DFT results

PBEsol+D3(BJ) gives CuClI (space group P-1) (+1.5% uniaxial strain along [100]) a density of electronic states g(E) within roughly 0.2 eV on either side of the Fermi level of 0.589 states/eV per atom.
r2SCAN predicts that Nb2Ge3 (space group C2/m) has a formation enthalpy of -0.23 eV atom⁻¹.
PET-OMat-S (machine-learned potential) gives RuCu3Ti5 (space group I-4m2) (remark: without LO-TO splitting) a highest phonon wavenumber at q = 0 (without LO–TO splitting) of 301 cm⁻¹.
PBEsol predicts that Cu2ZnGeS3Te (space group P1) (at 4 GPa) (remark: doubtful: the gap is so narrow that the bands may be crossed or inverted) has a calculated energy gap of 0.12 eV.
PBEsol gives Li3Zn (space group Fm-3m) a density of 2.256 g cm⁻³, an average nearest-neighbor distance of 2.741 Å, a cell length a of 6.331 Å and a mean bond length between the Zn site and its 8 nearest neighbours of 2.741 Å.
PBEsol+D3 predicts that ZnAs2Te (space group R3m) has a bulk modulus B0 of 58 GPa.
HISS predicts that Mn4Pd8MgZnBi2 (space group C2/m) has a V/N of 16.7 A^3/atom.
In the lab, InGaZnO4 (R-3m) shows a band gap of 3.5 eV (single crystal). mBJ predicts that InGaZnO4 (space group R3m) has a calculated energy gap of 2.94 eV.